## monoclinic In2Al3As4Sb (Cm)
DFT-PBEsol results
formation energy: -0.27 eV/atom

## orthorhombic TaWMo2Se8 (Pmm2), neutral tungsten-on-molybdenum antisite (site 1 of 2), 24-site supercell, all Δμ = 0 relative to the elemental phases
PBE+D3(BJ) results
formation enthalpy: 0.37 eV

## monoclinic CoNiSi4 (C2/m)
DFT-PBE results
cell parameter a: 12.62 Å
cell length b: 3.799 Å
c lattice constant: 6.598 Å
density ρ: 4.902 g/cm3
average nearest-neighbor distance: 2.313 Å
conventional unit-cell parameter β: 99.94 deg

## ZrPt2Se3Te3 (Cm), sheet, 1 layer
rev-vdW-DF2 results
remark: doubtful
CBM depth below vacuum: 4.62 eV

## ReCoP (Pnma), (010) surface, 7.5 Å film
DFT-PBEsol results
surface energy σ: 2.59 J/m^2

## tetragonal niobium monocarbide (I4/mmm), at a (001) biaxial strain of +1.6%
DFT-PBE results
cell parameter a: 3.221 Å
c lattice constant: 4.453 Å

## trigonal HfZrVSe6 (P3m1), ultrathin sheet, 1-layer slab
SevenNet-l3i5 (machine-learned potential) results
remark: doubtful: it includes the strain energy of another functional's geometry
formation energy: -0.86 eV/atom

## orthorhombic TiVWNbO8 (Pmmm)
PBE+U results
magnetization M: 0.23 μ_B/atom

## monoclinic In4SeS3 (Pm), substitutional bismuth impurity at the sulfur site (site 1 of 3), 1/12 substitution
PBE+D4 results
remark: doubtful: it includes the strain energy of another functional's geometry
energy of substitution: 2.56 eV

## ZnO (P42/mnm), (100) surface, 11.0 Å film
HSE06@PBE results
computed smallest valence-to-conduction band gap at the same k-point: 2.765 eV
observed: bulk ZnO (P63mc): band gap = 3.37 eV (300 K)

## triclinic SiGe3C2O2S2 (P1)
DFT-PBE results
average distance between Si and its 2 nearest neighbours: 1.735 Å

## orthorhombic TaW (010) (Cmmm), d_slab = 18.5 Å
DFT-PBE results
work function Φ: 4.77 eV

## rhombohedral Ga2Al3P4As (11-20) (R3m), d_slab = 7.9 Å
DFT-PBE results
computed VBM–CBM gap: 1.26 eV

## rhombohedral CdHgSTe (11-20) (R3m), d_slab = 8.9 Å
DFT-r2SCAN results
surface energy σ: 0.16 J/m^2

## orthorhombic RbO (100) (Immm), d_slab = 8.3 Å
TPSS results
CBM depth below vacuum: 0.82 eV

## tetragonal LaFeSi (P4/nmm), substitutional zinc impurity at the iron site, 1/8 substitution
r²SCAN+rVV10 results
DOS near EF (about ±0.4 eV): 0.685 states/eV per atom

## hexagonal Y6FeCu3 (P-6)
DFT-PBEsol results
computed VBM–CBM gap: 0.00 eV

## orthorhombic ZrTiSi4 (110) (F222), d_slab = 4.2 Å
DFT-PBEsol results
surface energy σ: 2.01 J/m^2

## orthorhombic Ba3Sr2CdO6 (Pmmm)
DFT-r2SCAN results
computed VBM–CBM gap: 1.36 eV

## tetragonal Ti4Nb3Al9 (P4/mmm), neutral titanium-on-niobium antisite (site 1 of 2), 32 atoms/cell
LAK results
DOS near EF (about ±0.4 eV): 0.545 states/eV per atom

## K2ClBr (R-3m), (11-20) surface, 6.6 Å film
DFT (LDA) results
surface energy σ: 0.33 J/m^2

## K2S (Fm-3m)
DFT-r2SCAN results
bulk elastic modulus: 20 GPa

## hexagonal titanium monosulfide (11-20) (P-6m2), d_slab = 8.2 Å
r²SCAN+rVV10 results
remark: doubtful: it includes the strain energy of another functional's geometry
surface energy σ: 2.00 J/m^2

## orthorhombic Ga2NAs (Pmn21)
SevenNet-l3i5 (machine-learned potential) results
average volume per atom: 16.9 Å³ per atom

## orthorhombic SnGe (100) (Pmma), H-terminated 10.8 Å slab
DFT-PBEsol results
CBM depth below vacuum: 3.96 eV

## trigonal Hf2TaSe6 (P-3m1), substitutional antimony impurity at the selenium site (site 2 of 3), 1/24 substitution
rev-vdW-DF2 results
cell parameter a: 3.651 Å
c lattice constant: 18.60 Å
average distance from the impurity site to the 3 nearest atoms: 2.835 Å
relative change in volume per atom: 0.537 %

## trigonal Al4PBi2Sb (11-20) (P3m1), d_slab = 8.7 Å
DFT-PBE results
average nearest-neighbor distance: 2.586 Å
slab thickness between the outermost nuclei: 7.500 Å
smallest interatomic separation: 2.312 Å

## ZrCl3 (P63/mcm), neutral Zr interstitial, 24-atom cell
PBE+D3(BJ) results
maximum displacement of a host atom from its unrelaxed position: 0.345 Å

## rhombohedral In2TeSe (R3m), ultrathin sheet, 2 ML
PBE+D3(BJ) results
remark: doubtful
ionization potential: 5.07 eV

## ZrO2, (100) film, about 9 Å thick, with Hf for the outermost Zr
DFT-PBE results
average nearest-neighbor distance: 2.058 Å
z_max − z_min of the atomic positions: 7.373 Å
nearest-neighbour distance from a substitution site to the rest of the slab: 2.012 Å

## tetragonal SrCo2P2 (101) (I4/mmm), d_slab = 3.5 Å
DFT-PBEsol results
computed VBM–CBM gap: 0.00 eV

## GeSb2Se4, sheet
DFT-r2SCAN results
remark: doubtful
CBM depth below vacuum: 5.55 eV